Calculated properties

rearranged OH-terminated amorphous InGaZnO4 after adsorption of 0.9 HCl/nm², reaction HCl(g) → HCl(surface, split or whole), 1.16 nm² slab cell | HSE06//r²SCAN+rVV10 (remark: not checked against measurements; a rebuilt layer, which a real surface needn't reach; one patch of a glass that a learned potential made) | mean reaction energy (from zero up to this coverage): -1.75 eV
Ir(100) slab, initially bare, with H surface coverage of 27.2 atoms per square nanometre, reaction H(g) → H(surface), 1.18 nm² slab cell | r²SCAN+rVV10 (remark: this method missed its lab check) | mean reaction energy (from zero up to this coverage): -2.92 eV
Ni(100) slab, initially bare, with S surface coverage of 1.0 atoms per square nanometre, reaction H2S(g) → S(surface) + H2(g), 0.96 nm² slab cell | r²SCAN+rVV10 (remark: this method missed its lab check) | mean reaction energy (from zero up to this coverage): -2.95 eV
rearranged configuration of clean monoclinic HfO2(001) after Br-for-O substitution (5.7 O nm⁻², 2 Br per O), reaction O(surface) + 2 HBr(g) → 2 Br(surface) + H2O(g), 1.05 nm² slab cell | r²SCAN+rVV10 (remark: not checked against measurements; a rebuilt layer, which a real surface needn't reach) | mean reaction energy (from zero up to this coverage): -1.26 eV | mean reaction energy (from 2.8 per nm² up to this coverage): -0.55 eV
Mo(110) slab, initially bare, with N surface coverage of 10.7 atoms per square nanometre, reaction 1/2 N2(g) → N(surface), 0.84 nm² slab cell | rev-vdW-DF2//r²SCAN+rVV10 (remark: r2SCAN+rVV10 missed its lab check; a rebuilt layer, which a real surface needn't reach) | mean reaction energy (from zero up to this coverage): -1.52 eV | mean reaction energy (from 7.2 per nm² up to this coverage): -1.02 eV
Si(110) with top-site H termination (one H per top Si atom) and 0.8 F per nm² substituted for H, reaction H(surface) + HF(g) → F(surface) + H2(g), 1.25 nm² slab cell | rev-vdW-DF2//r²SCAN+rVV10 (remark: r2SCAN+rVV10 missed its lab check on metals) | mean reaction energy (from zero up to this coverage): -0.99 eV
monolayer MoS2 with 0.7 O per nm² adsorbed, reaction O(g) → O(surface), 1.40 nm² slab cell | r²SCAN+rVV10 (remark: not checked against measurements) | mean reaction energy (from zero up to this coverage): -3.39 eV
initially bare AlN(10-10), after adsorbing 2.2 HCl per nm², reaction HCl(g) → HCl(surface, split or whole), 0.93 nm² cell | rev-vdW-DF2//r²SCAN+rVV10 (remark: not checked against measurements) | mean reaction energy (from zero up to this coverage): -3.44 eV | mean reaction energy (from 1.1 per nm² up to this coverage): -3.66 eV
Pt(110) slab, initially bare, with Cl surface coverage of 13.8 atoms per square nanometre, reaction Cl(g) → Cl(surface), 0.87 nm² slab cell | rev-vdW-DF2//r²SCAN+rVV10 (remark: r2SCAN+rVV10 missed its lab check; a rebuilt layer, which a real surface needn't reach; its electronic state is in doubt; r2SCAN+rVV10's magnetism here may be an artefact) | mean reaction energy (from zero up to this coverage): -2.66 eV
Pd(110) slab, initially bare, with Cl surface coverage of 2.3 atoms per square nanometre, reaction 1/2 Cl2(g) → Cl(surface), 0.86 nm² slab cell | r²SCAN+rVV10 (remark: this method missed its lab check; its electronic state is in doubt; r2SCAN+rVV10's magnetism here may be an artefact) | mean reaction energy (from zero up to this coverage): -2.19 eV | mean reaction energy (from 1.2 per nm² up to this coverage): -2.18 eV
I/NiSi(010) (coverage 7.1 atoms nm⁻², clean starting surface, Pnma cell with b shortest), reaction 1/2 I2(g) → I(surface), 1.13 nm² slab cell | rev-vdW-DF2//r²SCAN+rVV10 (remark: not checked against measurements; a rebuilt layer, which a real surface needn't reach; the starting surface has a lower form) | mean reaction energy (from zero up to this coverage): -1.44 eV | mean reaction energy (from 3.5 per nm² up to this coverage): -1.33 eV
hydroxylated wurtzite ZnO(0001) with 5.6 nm⁻² bridging OH, dosed to an adsorbed HCl coverage of 3.7 nm⁻², reaction HCl(g) → HCl(surface, split or whole), 1.08 nm² slab cell | RPA@PBEsol//r²SCAN+rVV10 (remark: not checked against measurements; a rebuilt layer, which a real surface needn't reach; the polar slab has an unscreened field) | mean reaction energy (from zero up to this coverage): -1.97 eV
rearranged configuration of the OH-covered amorphous SiO2 surface after exchange of 4.1 OH groups per nm² for Cl, reaction OH(surface) + HCl(g) → Cl(surface) + H2O(g), 1.45 nm² slab cell | HSE06//r²SCAN+rVV10 (remark: not checked against measurements; a rebuilt layer, which a real surface needn't reach; one patch of a glass that a learned potential made) | mean reaction energy (from zero up to this coverage): 0.23 eV | mean reaction energy (from 2.8 per nm² up to this coverage): 0.29 eV
F-bearing a-Al2O3 in a rearranged geometry after 1:2 exchange of O for F at 3.6 O sites/nm², reaction O(surface) + F2(g) → 2 F(surface) + 1/2 O2(g), 1.11 nm² slab cell | HSE06//r²SCAN+rVV10 (remark: not checked against measurements; a rebuilt layer, which a real surface needn't reach; one patch of a glass that a learned potential made) | mean reaction energy (from zero up to this coverage): -4.60 eV
(10-10)-oriented β-phase Si3N4 with 3 F in place of each of 0.8 N atoms per nm² of its originally bare surface, reaction N(surface) + 3/2 F2(g) → 3 F(surface) + 1/2 N2(g), 1.32 nm² slab cell | rev-vdW-DF2//r²SCAN+rVV10 (remark: not checked against measurements; a rebuilt layer, which a real surface needn't reach) | mean reaction energy (from zero up to this coverage): -15.86 eV
initially clean anatase TiO2(101) after substitution of 3.4 O atoms per nm², each by 2 F, reaction O(surface) + 2 HF(g) → 2 F(surface) + H2O(g), 1.16 nm² slab cell | rev-vdW-DF2//r²SCAN+rVV10 (remark: not checked against measurements) | mean reaction energy (from zero up to this coverage): -1.31 eV | mean reaction energy (from 2.6 per nm² up to this coverage): -1.29 eV